DFT results

r2SCAN predicts that a (20-21)-oriented Fe6 Mn1 surface (space group P-6m2) has a surface energy γ of 2.0 J m⁻².
r²SCAN+rVV10 predicts that Fr4SnTe4 (space group P-421c) has a net magnetic moment μ of 0.0 μB/atom.
r²SCAN+rVV10 predicts that Au2 Si1 Te5 W1 (space group R3m) has a mass density of 8.07 g/cm^3, an energy relative to competing phases of 67 meV atom⁻¹ and an E$_{coh}$ per atom of 3.76 eV per atom.
HSE06 gives C1 Cl1 N1 (space group Pmmn) a theoretical band-gap energy of 7.1 eV.